First-principles data

compound; space group; case; functional; ionization potential [eV]
RbF; -; (001) film, about 11 Å thick; r²SCAN; 6.0
TiCl3; -; 2D form; PBE; 5.2
SnSe2; Fd-3m; (001) surface plane, 11.1 Å thick layer; r²SCAN; 5.9
Ti2N2O; Cc; (010) surface plane, 5.1 Å thick layer; r²SCAN; 6.1